Si dangling bond (backed by two Si and one O) with added S near the interface of SiO2 on Si0.75Ge0.25(001) strained to Si, within Si0.75Ge0.25, 0.8 Å from interface no. 2 / hybrid DFT (HSE06) (remark: one site in one model; shallow levels aren't counted; a lower structure may be missing; the passivant also bonds to other atoms) / stable charge with the Fermi level at the VBM of Si0.75Ge0.25 1 e / stable charge with the Fermi level at the CBM of Si0.75Ge0.25 -1 e